Interstitial Li in hexagonal InN (Δμi = 0 for all elements, relative to the elemental phases) was studied in rev-vdW-DF2 with HSE06 band edges (remark: an unsure finite-size correction; a lower state may be missing; not checked against measurements), where its formation energy with the Fermi level at midgap equals -1.29 eV and its equilibrium charge state for a mid-gap Fermi level equals 1 e.

the reaction AlH(CH3)2* → Al(CH3)2* + H* on Al/Sc-terminated Al3Sc(111) precovered with 2.5 (MeCp) per nm² (lateral cell area: 2.03 nm²) was studied in r2SCAN+rVV10//rev-vdW-DF2 (remark: the same calculation in rev-vdW-DF2 missed its lab check on clean surfaces' barriers; the surface itself rearranges; the layer rearranges into a higher form than its reference, and a lower one may exist; may include a further rebuilding of the surface), where its barrier height from the adsorbed reactant to the transition state equals 0.25 eV, its activation barrier for the back reaction starting from separately adsorbed products equals 0.46 eV and its transition-state energy relative to the gas-phase reactant equals -1.12 eV.

Within DFT (r2SCAN), an O atom (bonded to 2 In and 2 Zn; 3.10 Å from the defect) at an O vacancy holding two H (charge +2; as one H on metal and a hydroxyl; the missing O was bonded to 2 In and 2 Zn; nearest metals Zn at 1.9 Å, In at 2.2 Å, In at 2.5 Å, Zn at 2.6 Å and Ga at 3.3 Å) in a-InGaZnO (In:Ga:Zn = 1:1:2) (remark: not checked against measurements; a learned potential made the glass; without the cell's charged background, about 0.2 eV higher per unit of positive charge; with the core hole its sign may differ) is found to have an initial-state contribution to the O 1s binding energy shift from the average over O atoms in the defect-free film of 0.01 eV and an initial-state contribution to the O 1s binding energy shift, referenced to the same atom with no defect present of 0.05 eV.

Within DFT (r2SCAN), the O vacancy next to Ca replacing Zr in monoclinic ZrO₂ (P2₁/c) (charge -2, on the O site with 3 Zr at 2.05 to 2.16 Å, atom: Zr with 6 O at 2.05 to 2.33 Å, 2.0 Å from the defect) (remark: the vacancy's electrons may be shared out unevenly) is found to have a QTAIM atomic charge of Zr in the ground state of 2.07 e and a shift in the QTAIM atomic charge of Zr from its value in the defect-free crystal of -0.59 e.

an O vacancy with 2 N in place of 2 O beside it near the interface of amorphous SiO2 on amorphous InGaZnO4 (0.8 Å into the amorphous InGaZnO4 from interface 1) was studied in HISS (remark: one site in one model; involves a charge at which two N have bonded as N2 or its anion; includes a wider rearrangement of the stack; an unsure charge correction; its depth differs with its charge; the same calculation in HSE06 missed its lab check), where its (+6/0) charge transition level above the a-InGaZnO₄ VBM equals 2.57 eV and its (+5/0) charge transition level above the a-InGaZnO₄ VBM equals 2.55 eV.

Hf on Si's site next to Mg on Si's site in alpha-quartz SiO2 (P3221) (charge -1, spin 1/2, about C1 symmetry, nucleus: O with 1 Hf at 2.01 Å and 1 Mg at 2.03 Å, with the most spin) was studied in DD-PBE0 on HSE06 geometries (remark: HSE06, which gave the structure, may spread the hole too far), where its isotropic hyperfine interaction with the oxygen-17 nucleus equals -52.5 MHz, its anisotropic ¹⁷O hyperfine coupling constant b (A∥ = a + 2b) equals -126 MHz, its eQV_zz/h at the ¹⁷O nucleus equals -15.6 MHz and its N↑ − N↓ in the atom's Voronoi cell equals 0.870 electrons.

Within PBEsol ΔSCF on r2SCAN+rVV10 geometries, a Cl atom (bonded to Ti of the surface) of reacted SiMe3Cl (split into C3H9Si (on O) and Cl (on Ti)) on pristine (110) facet of rutile-type TiO₂ (adsorbate coverage of 0.87 per nm²) (remark: not checked against measurements; other products may be lower) is found to have a Cl 2p3/2 binding energy shift relative to Cl bonded to Si in gas-phase trimethylchlorosilane of -1.42 eV.

the reaction MoH2(EtCp)2* → MoH(EtCp)2* + H* on Mo(110) precovered with 1.7 (EtCp) per nm² (lateral cell area: 1.75 nm²) was studied in harmonic transition-state theory on rev-vdW-DF2 (remark: this method missed its lab check on clean surfaces' barriers; an adsorbate's ring lies on the surface, and has nearly left its metal; may be too fast, as any rise to the separated fragments isn't counted), where its log₁₀ of the forward rate constant kf (s⁻¹) at 200 °C equals 11.4, its log₁₀ of the forward rate constant kf (s⁻¹) at 300 °C equals 11.7 and its log₁₀ of the forward rate constant kf (s⁻¹) at 400 °C equals 11.9.

the reaction SiH2I2* → SiHI2* + H* on Si-terminated Mo3Si(110) precovered with 7.4 Br per nm² (1.35 nm² cell) was studied in harmonic transition-state theory on optB88-vdW//rev-vdW-DF2 (remark: the same calculation in rev-vdW-DF2 missed its lab check on clean surfaces' barriers; the layer rearranges into a higher form than its reference, and a lower one may exist; an adsorbed state may be short-lived; only an estimate, as no saddle converged), where its log10 of the site-normalized backward rate constant in s⁻¹ at unit coverages, 300 °C equals 11.0.

Within r2SCAN+rVV10, HCOOH on the bare palladium (111) surface (undissociated, 0.95 molecules/nm²) is found to have a surface distortion energy of 0.02 eV, a deformation energy of the adsorbate of 0.09 eV, an adsorbate-surface interaction energy relative to the deformed fragments of -0.92 eV, a nonlocal correlation contribution to the adsorption energy (dispersion) of -0.24 eV, a zero-point energy change upon adsorption (ΔZPE) of 0.00 eV and a highest harmonic ν̃ of the adsorbate of 3072 cm^-1.

Ba- and W-codoped o-ZrO₂ (Pca2₁), Ba at 3.12% and W at 3.12% of the cation sublattice (unstressed, disorder represented by a single Zr₃₀BaWO₆₄ quasirandom cell) was studied in DFT (r2SCAN), where its orientationally averaged static dielectric constant, clamped cell equals 29.7, its static dielectric constant for E ∥ a (long axis), clamped cell equals 23.5, its low-frequency dielectric constant along [010], clamped cell equals 32.7 and its ε33^S (static, polar axis c) equals 32.7.

Within r2SCAN+rVV10, a surface Hf atom (bonded to 6 O, and to Br of the adsorbate; 3.1 Å below the adsorbate-free surface's top heavy atom) beside reacted SiBr4 (split into Br3Si (on O) and Br (on Hf)) on HfO₂ (amorphous, 6.7 surface OH per nm²) (adsorbate coverage of 0.84 per nm²) (remark: one small patch, and a learned potential made the glass; other products may be lower) is found to have a d_min(Hf–O) of 2.04 Å, a longest Hf-O bond distance of 2.33 Å and a surface–adsorbate Hf–Br bond length of 2.68 Å.

A surface Ga atom (bonded to 3 N, and to C of the adsorbate; 0.1 Å below the adsorbate-free surface's top heavy atom) beside intact adsorbed hexafluoroacetylacetone (enol) on clean GaN(101̄0) surface (adsorbate coverage of 1.01 per nm²) was studied in r2SCAN ΔSCF on r2SCAN+rVV10 geometries (remark: its lab check passed, but had no case like this; its calibration, in a metal, may not carry over; at best metastable, as a reacted form is lower), where its Ga 2p3/2 BE (vs. E_vac of the adsorbate-free surface, one-point calibration to experiment) equals 1122.25 eV.

Within LC-ωPBE-D3(BJ)/SMD//B3LYP-D4, the neutral aqueous hydrolysis of SiH₂(OH)-H at the Si–H bond (associative reaction in pure water with 3 more waters included explicitly) (remark: this method missed its lab check; in ωB97M-V/SMD it lies below a neighboring minimum, so is no barrier from that side) is found to have a ΔG(separated reactants → TS1) for Si-O formation with 2 H transfers at 25 °C of 89.1 kJ/mol.

Within harmonic transition-state theory on r2SCAN+rVV10//rev-vdW-DF2, the reaction SiH3CH3* → CH3* + SiH3* on Si-terminated PtSi(011) (axes b < a < c) precovered with 4.4 PF3 per nm² (lateral cell area: 1.58 nm²) (remark: the same calculation in rev-vdW-DF2 missed its lab check on clean surfaces' barriers; the layer rearranges into a lower form than its reference; an adsorbed state may be short-lived; counts from the reactant's rearranged layer; the search may have missed a lower arrangement of the layer) is found to have a log10 of the site-normalized backward rate constant in s⁻¹ at unit coverages, 300 °C of -10.0.

Interstitial H next to N replacing O in beta-Ga₂O₃ (C2/m) (at the O site with 3 Ga neighbors (average distance 1.91 Å), spin moment 1 μB in the +3 charge state and 0 μB in the +2 charge state, with the +2 charge state in a metastable structure) was studied in DFT (r2SCAN) (remark: the pair isn't bound at some charges; this method missed its lab check), where its charge-state transition level (3+/2+) referenced to the VBM equals 0.95 eV and its charge-state transition level (3+/2+) under the CBM equals 2.07 eV.

An In atom (bonded to 5 O; 2.85 Å from the defect) at interstitial H (charge -1; as a hydroxyl; nearest metals Zn at 2.6 Å, In at 2.6 Å, In at 2.9 Å, In at 2.9 Å and In at 3.0 Å) in a-InGaZnO (In:Ga:Zn = 2:1:2) was studied in DFT (r2SCAN) (remark: such values missed their lab check, which had only other elements; a learned potential made the glass; it may ionize in a larger cell; metals trap two of the electrons, and in HSE06 such forms are almost never as stable as charge +1), where its QCC C_Q for In-115 equals 187 MHz and its asymmetry parameter η of the electric field gradient tensor equals 0.42.

ZrO₂:(Y,Cl) in the polar Pca2₁ phase, 6.25% cation-site Y and 3.12% anion-site Cl (zero stress, single Zr₃₀Y₂O₆₂Cl₂ SQS cell, homogeneous polarization switching with polar and spacer layers interchanged) was studied in HSE06 on r2SCAN+rVV10 geometries (remark: not checked against measurements; the band's highest image may be no saddle; may be too low, as this method's own top may lie elsewhere; another path to the same state is lower), where its polarization reversal barrier equals 34.0 meV per formula unit.

In migration by the vacancy mechanism in TiN (Fm-3m) (on N's site, paired with a vacancy of N) was studied in DFT (r2SCAN) (remark: this method missed its lab check; an upper bound), where its Ea for diffusion at constant cv equals 3.01 eV.

A Ga atom (bonded to 5 O at 1.87 to 2.03 Å) in amorphous gallium-zinc oxide (2:1 Ga:Zn) (no defects, quench #8) was studied in HSE06 on r2SCAN geometries (remark: such values missed their lab check; a learned potential made the glass), where its gallium-71 quadrupolar coupling C_Q equals -10.1 MHz.

a single gold adatom at the B-type step edge, with its triangular microfacet, on cobalt (0001) was studied in RPBE (remark: the same calculation in r2SCAN+rVV10 missed its lab check on metal adatoms), where its adatom binding energy at the foot of the step, relative to the free atom (negative if bound) equals -2.951 eV.

Within rev-vdW-DF2, an ordered monolayer of the carboxylic acid C7HF5O2 (R-COOH → RCOO* + ½ H2, R = pentafluorophenyl) on clean Ag(111) single-crystal surface (surface density 3.97 molecules per nm², 2 in each cell) (remark: this kind of calculation missed its lab check; such tilts were far too large) is found to have a mean polar angle of the tail axes w.r.t. the surface normal of 20.5 °.

An O atom (neighbours Ga at 1.85 Å (which has 4 O), Ga at 1.91 Å (4 O), Ga at 1.96 Å (4 O); 2.23 Å from the defect) at an O vacancy (charge +2; the missing O was bonded to 3 Ga; nearest metals Ga at 1.8 Å, Ga at 2.3 Å, Ga at 2.4 Å, Ga at 2.5 Å and In at 3.5 Å) in amorphous indium-gallium oxide (1:5 In:Ga) (1 eV line broadening, absolute energy scale set by the measured peak of ZnO) was studied in r2SCAN with a full core hole (remark: such values missed their lab check; a learned potential made the glass), where its rising-edge energy at 0.25 Mb in the O K-edge absorption spectrum equals 532.98 eV, its O K-edge XAS centroid (528–548 eV) equals 538.58 eV, its location of the 1st of 2 maxima in the O K-edge absorption cross-section equals 534.4 eV and its energy of the 2nd of 2 peaks in the O K-edge XANES equals 539.9 eV.

Within HSE06 on r2SCAN geometries, diamond (Fd-3m) with Sb on 1.56% of the C sites (2.8×10²¹ cm⁻³) (periodic array of neutral dopants, at the undoped r2SCAN lattice, no spin-orbit coupling) (remark: not checked against measurements) is found to have a number of conduction-band electrons per donor of 1 and a computed band gap Eg of the undoped host of 5.295 eV.